DFT (LDA) run on Si5C3 in Cm, +2.25% shear strain between [001] and [010] finished: average DOS within approximately ±0.2 eV of the Fermi level = 0.108 states/eV per atom
PET-OMAD-S (machine-learned potential) run on ordered GaAs₀.₂Sb₀.₈ in P4/mmm finished: frequency of the lowest Γ-point optical mode (negative values denote imaginary frequencies) = -34.71 cm-1
PET-OMat-S (machine-learned potential) run on CaGa₂SnO₆ in R3̄, at 3 gigapascals finished: cell volume per atom = 13.0 Å³/atom
WC run on tetragonal perovskite KNbO₃, under uniaxial strain of -2.25% in the [110] direction (remark: doubtful) finished: hole effective mass mh* harmonically averaged over directions = 1.436 mₑ
DFT-PBEsol run on Cr₃S₄, atomically thin sheet, lattice fixed to that of Cr₃Se₄ finished: average nearest-neighbour interatomic distance = 2.401 Å, geometric thickness (center to center of the outermost atoms) = 8.052 Å, mean first-shell distance ⟨R⟩ for the S site = 2.475 Å
DFT-PBE run on PbGeSTe in Pmm2, lattice fixed to that of PbSnSTe finished: calculated minimum direct energy gap = 0.192 eV
PET-MAD-S 1.6 (machine-learned potential) run on ordered Mg₀.₅Zn₀.₅O in R3m, (0001)-plane biaxial strain: -0.8% finished: strain energy Es = 1.147 meV/atom, average in-plane stress (tensile positive) = -2.054 GPa
DFT (LDA) run on Mn₂NiCo in C2/m, at 7.5 gigapascals finished: cell volume per atom = 9.7 Å³/atom